Calculated properties

Lu4CuIn3 (space group P4/mmm), biaxially strained by +1.6% in the (001) plane
functional: PBEsol
remark: doubtful
average DOS within approximately ±0.2 eV of the Fermi level: 0.677 states/eV per atom
total energy per atom referenced to zero strain: 2.831 meV per atom

Hf4CrCN4 (space group I4mm)
functional: PBEsol
formation enthalpy: -1.52 eV per atom

Pb4Cu4TeSSe4 (space group P-1), biaxially strained by +2.4% in the (100) plane
functional: r²SCAN
unit cell dimension a: 6.504 Å
b lattice parameter: 7.577 Å
c: 8.354 Å
ρ: 7.658 g/cm3
average nearest-neighbour interatomic distance: 2.585 Å
d_min(Te–first shell): 2.700 Å

AuGaSeTe (space group P-6m2)
functional: LDA
average DOS within approximately ±0.2 eV of the Fermi level: 0.360 states/eV per atom

Co5Cu (space group P2/m), biaxially strained by -3% in the (010) plane
functional: TPSS
average DOS within approximately ±0.2 eV of the Fermi level: 0.951 states/eV per atom
spin polarisation in the vicinity of the Fermi level: -67.14 %
largest single-site spin moment (m_max): 1.593 Bohr magnetons

MnCo7 (space group P-6m2)
functional: PBEsol
remark: doubtful
net magnetic moment μ: 0.78 Bohr magnetons per atom

Zr3Rh (space group Pm-3n), lattice parameters set to Nb3Rh values
functional: LDA
calculated VBM–CBM gap: 0.00 eV
lab value: unstrained Zr3Rh (phase not stated): band gap 0 eV (a metal, no gap)

Cd4ZnSTeSe3 (space group C2), +1.6% uniaxial strain along [010]
functional: r²SCAN
unit cell dimension a: 6.023 Å
b lattice parameter: 30.97 Å
c: 6.030 Å
ρ: 5.384 g/cm3
average nearest-neighbour interatomic distance: 2.593 Å
d_min(Cd–first shell): 2.561 Å

MgScRhPt (space group P-42m)
functional: HSE12s
calculated VBM–CBM gap: 0.00 eV

Ba2SrRuSe6 (space group R-3)
functional: r²SCAN
remark: doubtful: it includes the strain energy of another functional's geometry
formation enthalpy: -1.24 eV per atom

In3As2Sb (space group Immm), biaxially strained by +3% in the (001) plane
functional: PET-OMAD-S (machine-learned potential)
total energy per atom referenced to zero strain: 9.988 meV per atom
mean in-plane stress (negative in compression): 2.148 GPa

TiSnS4 (space group P-4m2)
functional: HSE06
calculated minimum direct energy gap: 1.213 eV